DFT-PBEsol gives Cd incorporated on the Fe sublattice in Sn2FeLiO6 [C2/c] (1-in-4 replacement) (remark: not the ground state; doubtful: the cell isn't fully relaxed) a total magnetization of the cell of 14 μ_B and a maximum spin magnetic moment on a single atom of 3.741 μ_B. DFT-PBEsol gives neutral Ga on the As site in Al3GaP3As [Amm2] (periodic cell with 32 atoms) (remark: doubtful: the moment doesn't fit the electron count, so bands are partly filled on this k-mesh) a total magnetization of the cell of 1.148 μ_B and a maximum spin magnetic moment on a single atom of 0.194 μ_B. DFT-r2SCAN predicts that Co incorporated on the Ag sublattice (site 2 of 3) in Ag4SiSe4 [Cm] (1-in-16 replacement) has a total magnetization of the cell of 2.001 μ_B and a maximum spin magnetic moment on a single atom of 1.997 μ_B. r²SCAN+D3(BJ) predicts that a neutral Cl-site vacancy in Hg3As2Cl2 [P-1] (periodic cell with 35 atoms) (remark: doubtful) has a total magnetization of the cell of 1 μ_B and a maximum spin magnetic moment on a single atom of 0.409 μ_B.